First-principles data

DFT-r2SCAN predicts that TiFeSi2 (Immm) has a magnetic moment of 0.00 μB per atom.